First-principles data

According to MACE-MPA-0 (machine-learned potential), rhombohedral Lu4S (R-3m, no. 166) has a lowest zone-center optical phonon frequency (negative if imaginary) of 29.61 cm-1. At the GGA-PBEsol level, L10 FePt (P4/mmm, no. 123) (uniaxially strained by +2% along [100]) shows a lowest zone-center optical phonon frequency (negative if imaginary) of 165.9 cm-1. According to MACE-MPA-0 (machine-learned potential), cubic In2LiPd (Fm-3m, no. 225) has a lowest zone-center optical phonon frequency (negative if imaginary) of 101.9 cm-1. According to MACE-MPA-0 (machine-learned potential), rhombohedral Br6Na2SnSr (R3, no. 146) has a lowest zone-center optical phonon frequency (negative if imaginary) of 44.99 cm-1. At the N12 level, tetragonal Ge3IrLa (I4mm, no. 107) shows a lowest zone-center optical phonon frequency (negative if imaginary) of 98.43 cm-1. At the GGA-PBEsol level, Cu3Si2 (R-3m) (+1.12% shear strain between [0001] and [1-100]) shows a lowest zone-center optical phonon frequency (negative if imaginary) of 88.18 cm-1. According to HSE, alpha-ThSi2-type LaGe2 (I41/amd) (+1% uniaxial strain along [001]) has a lowest zone-center optical phonon frequency (negative if imaginary) of 61.32 cm-1. At the GGA-PBEsol level, rhombohedral GaIn3N5Sc (R3m, no. 160) shows a lowest zone-center optical phonon frequency (negative if imaginary) of 53.03 cm-1. According to GGA-PBEsol, monoclinic Au2Br4Cl2Hf (C2/m, no. 12) (fixed Tl2HfCl2Br4 cell) has a lowest zone-center optical phonon frequency (negative if imaginary) of -66.63 cm-1. At the GGA-PBEsol level, rhombohedral BaF6V (R-3m, no. 166) shows a lowest zone-center optical phonon frequency (negative if imaginary) of 17.61 cm-1. At the GGA-PBEsol level, orthorhombic Cd6STe5 (C222, no. 21) shows a lowest zone-center optical phonon frequency (negative if imaginary) of 32.63 cm-1. At the PET-OMat-S (machine-learned potential) level, tetragonal ScSnTe (P4/nmm, no. 129) (pressure: 2 GPa) shows a lowest zone-center optical phonon frequency (negative if imaginary) of 40.50 cm-1.